Simulation summary

NbZrN$_{2}$ (No. 187), -0.5% equibiaxial strain in (0001)
functional: MACE-MPA-0 (machine-learned potential)
remark: without LO-TO splitting
top optical phonon: 618 cm-1

CrNb$_{4}$TaN$_{6}$ (No. 156)
functional: r²SCAN
volume: 10.4 Å³/atom

WSnO4 (Pnna), +2.4% biaxial strain in the (010) plane
functional: r²SCAN
remark: doubtful
hole mass (harmonic mean over directions): 2.667 m_e

ordered Rb$_{0.5}$Li$_{0.5}$TaO$_{3}$ (No. 38), -3% equibiaxial strain in (001)
functional: PET-MAD-S 1.6 (machine-learned potential)
energy relative to the unstrained cell: 26.09 meV/atom
mean in-plane stress, positive in tension: -11.25 GPa

Sn2GeSe6 (P-31m), -1.2% biaxial strain in the (0001) plane
functional: rev-vdW-DF2
lowest optical phonon at the zone centre (negative if imaginary): 48.03 cm⁻¹

Al$_{3}$AsSb$_{2}$ (No. 44)
functional: revPBE+D3(BJ)
mean electron mass: 0.36 m_e

ordered In$_{0.5}$Al$_{0.5}$N (No. 156), under uniaxial strain of -1.5% in the [0001] direction
functional: GGA-PBEsol
energy relative to the unstrained cell: 2.630 meV/atom
uniaxial stress, positive in tension: -4.160 GPa

wurtzite BeO, under uniaxial strain of +3% in the [11$\bar{2}$0] direction
functional: GGA-PBEsol
energy relative to the unstrained cell: 6.887 meV/atom
uniaxial stress, positive in tension: 10.74 GPa

MnRhAuSn (F-43m), at 15 GPa
functional: CHGNet 0.3.0 (machine-learned potential)
volume: 15.6 Å³/atom

PtPdSe$_{2}$S$_{2}$, 2D sheet, +2.25% uniaxial strain along the shortest lattice vector
functional: HSE06@PBE
calculated smallest direct gap: 2.288 eV

MnCoAlSn (F-43m)
functional: r²SCAN
density of states within about 0.2 eV of the Fermi level: 0.274 states/eV per atom
mean Fermi velocity: 5.333 10⁵ m/s
spin polarisation near the Fermi level: 2.84 %
largest spin moment on one atom: 3.559 μB

ordered SrHf$_{0.5}$Ti$_{0.5}$O$_{3}$ (No. 38)
functional: MACE-MPA-0 (machine-learned potential)
bulk modulus: 134 GPa